At the PBEsol on HSE06 geometries level, an O vacancy in m-zirconium dioxide (charge -1, spin 1/2, on the O site with 4 Zr at a mean 2.21 Å, about C1 symmetry, nucleus: Zr with 6 O at 2.11 to 2.22 Å, 3.31 Å from the atom with the most spin) (remark: hardly checked against measurements for such a metal; much of the isotropic part may be the PAW potential's error; the isotropic part is numerically unsure by about 3 MHz; the orbital term is left out, and may be large; the isotropic part lacks core polarization) shows an isotropic ⁹¹Zr HFCC of 21.3 MHz.